Simulation summary

HISS gives a Si vacancy near the HfSiO4/Si(001) interface (1.8 Å into the Si from interface 1, the upper (001) face of Si against HfSiO4, at a site bonded to 4 Si) (remark: one site in one model; shallow levels aren't counted; a nearby site is lower; a lower state of another sort isn't counted; the defect moves or rebonds away from this site; includes a wider rearrangement of the stack; its rebonding leaves an atom further out short of a bond) a charge state of lowest formation energy with EF at the silicon valence band edge of 2 e and a thermodynamically stable charge state for EF at the Si CBM of -2 e. HSE predicts that N_i near the SiO2/Si(001) interface in model 2 (1.3 Å into the Si from interface 1, bonded to 3 Si at charge +1, bonded to 3 Si at charge -1) (remark: one site in one model; shallow levels aren't counted; includes a wider rearrangement of the stack; the defect moves or rebonds away from this site) has a charge state of lowest formation energy with EF at the silicon valence band edge of 1 e and a thermodynamically stable charge state for EF at the Si CBM of -1 e. HSE predicts that V_O + S near the HfO2/Si(001) interface (0.3 Å into the amorphous HfO2 from interface 1, the upper (001) face of Si against HfO2) (remark: one site in one model; shallow levels aren't counted; includes a wider rearrangement of the stack) has a charge state of lowest formation energy with EF at the silicon valence band edge of 2 e and a thermodynamically stable charge state for EF at the Si CBM of 0.00 e. TASK gives H interstitial near the Si(001) interface with Al2O3 (6.3 Å into the amorphous Al2O3 from interface 1, the upper (001) face of Si against Al2O3, bonded to 1 O at charge +1, bonded to 2 Al at charge -1) (remark: one site in one model; shallow levels aren't counted; includes a wider rearrangement of the stack; its depth differs with its charge) a charge state of lowest formation energy with EF at the silicon valence band edge of 1 e and a thermodynamically stable charge state for EF at the Si CBM of -1 e. HSE predicts that interstitial H near the interfaces of the Hf0.5Zr0.5O2/SiO2 stack on Si(001) (2.1 Å into the amorphous SiO2 from interface 2, the first interface of SiO2 with Hf0.5Zr0.5O2, bonded to 1 O at charge +1, bonded to 1 Hf at charge -1) (remark: one site in one model; shallow levels aren't counted) has a charge state of lowest formation energy with EF at the silicon valence band edge of 1 e and a thermodynamically stable charge state for EF at the Si CBM of -1 e. TASK gives V_N + F near the Si3N4/Si(001) interface (0.3 Å into the amorphous Si3N4 from interface 1) (remark: one site in one model; shallow levels aren't counted; the defect moves or rebonds away from this site; includes a wider rearrangement of the stack; its depth differs with its charge) a charge state of lowest formation energy with EF at the silicon valence band edge of 2 e and a thermodynamically stable charge state for EF at the Si CBM of 0.00 e. TASK predicts that oxygen vacancy near the interface of silicon (001) with Si4O5N2 (4.7 Å into the amorphous Si4O5N2 from interface 1) (remark: one site in one model; shallow levels aren't counted; the defect moves or rebonds away from this site; its rebonding leaves an atom further out short of a bond) has a charge state of lowest formation energy with EF at the silicon valence band edge of 1 e and a thermodynamically stable charge state for EF at the Si CBM of 0.00 e.